Calculated properties

compound	symmetry	functional	magnetic moment [μB per atom]
PtAu2I4	I4/m	r2SCAN+D4	0.00
LiKS	#129	HSEsol	0.00
MnCuSr2O5	#47	r2SCAN+U	0.00
ZnCo2Si	#225	DFT (r2SCAN)	0.00
SnFeSr2O5	#46	r2SCAN+U	0.00
BaBiCuS3	P4/nmm	DFT (r2SCAN)	0.00
Ni12Zr3Sc	#187	DFT (r2SCAN)	0.00
W2K3Cl9	#146	r2SCAN+U	0.43